With HSE06, we obtain for TaCo2Al (Fm-3m) a bulk modulus of 197 GPa.

With HSE06, we obtain for Hf3Zr3PtPd (R3) (periodic 1/1 multilayer) a formation energy of -0.44 eV per atom.